Simulation summary

According to r²SCAN+rVV10, the band of the scissor of CH2 bonded to two C (mixed with the bend of CH bonded to two C and Ir; C-C stretch of CH bonded to two C and Ir; 3 modes per cell) at the reacting site after the step O-H* + Ir(MeCp)(chd) → O-Ir(chd)* + MeCpH (chd = 1,3-cyclohexadiene) on α-cristobalite SiO₂(101) surface with 4.9 single silanol groups per nm² (supercell cross-section 1.6 nm²) (remark: such values missed their lab check in r2SCAN+rVV10; the product may have lower forms) has a harmonic frequency ω of the band's lowest-frequency mode of 1440 cm-1 and a highest harmonic frequency in the band of 1479 cm-1.
At the r2SCAN level, iron diffusion via vacancies in RuSi (Pm-3m) (at a Ru lattice site with a paired Ru vacancy, rich limits bounded by the pure elements or by spontaneously forming vacancies, no competing compounds included) (remark: this method missed its lab check; an upper bound; diffusion in real samples may be far faster) shows a Ru-rich activation energy for diffusion via equilibrium vacancies of 4.83 eV and a Si-rich activation energy for diffusion via equilibrium vacancies of 4.56 eV.
According to HSE06, the near-interface V_Ga-2H complex at Al₂O₃ on GaN(0001) (0.8 Å deep in GaN, interface 1, Ga-face (0001) GaN/Al₂O₃) (remark: one site in one model; this method missed its lab check) has an isotropic HFCC (14N) of the atom with the largest spin population, charge state +3 of 21.2 MHz.
At the r2SCAN level, an In atom (bonded to 5 O at 1.97 to 2.37 Å) in amorphous In-Ga-Zn-O (In:Ga:Zn = 10:1:1) (quenched sample no. 5, free of defects) (remark: such values missed their lab check, which had only other elements; a learned potential made the glass) shows a C_Q(¹¹⁵In) of -374 MHz and an asymmetry parameter η of the electric field gradient tensor of 0.46.
According to CCSD(T)//ωB97X-D3(BJ), gas-phase ligand exchange between HfCl₄ and GeH₄ to form HfHCl₃ and GeH₃Cl (remark: not checked against measurements) has a ΔrH(298 K) of 137.2 kJ/mol.
According to PBEsol on HSE06 geometries, the V_{In}–N_{O} center in InGaZnO₄ (P2/m) (Ga and Zn ordered in rows, charge -1, spin 1/2, on the In site with 6 O at a mean 2.19 Å and the O site with 1 Ga and 3 In at a mean 2.15 Å, about C1 symmetry, nucleus: In with 5 O at 2.10 to 2.27 Å and 1 N at 2.23 Å, 2.23 Å from the atom with the most spin) (remark: this charge is never the stable one; the isotropic part lacks core polarization) has an A_iso(¹¹⁵In) of -119 MHz and a b(¹¹⁵In) (A∥ = a + 2b) of 3.57 MHz.
At the r2SCAN level, a Ga atom (bonded to 5 O; 3.70 Å from the defect) at interstitial H (charge +1; as a hydroxyl; nearest metals Ga at 2.4 Å, Ga at 2.5 Å, Ga at 2.7 Å, Ga at 3.1 Å and Ga at 3.4 Å) in a-GaZnO (Ga:Zn = 5:1) (remark: such values missed their lab check; a learned potential made the glass; includes a lasting rearrangement of the glass) shows a ⁷¹Ga quadrupole coupling C_Q (eQV_zz/h) of -10.4 MHz and an asymmetry parameter η of the electric field gradient tensor of 0.70.
At the r²SCAN ΔSCF on r²SCAN+rVV10 geometries level, a Mo atom (bonded to 6 C, and to Pd of the surface) of intact adsorbed Mo(CO)6 on bare Pd(111) (coverage 0.95 per nm²) (remark: its lab check passed, but had no case like this; its calibration, in a metal, may not carry over; at best metastable, as a reacted form is lower; less sure for a transition metal in a compound) shows a Mo 3d5/2 BE (vs. EF, one-point calibration to experiment) of 227.81 eV.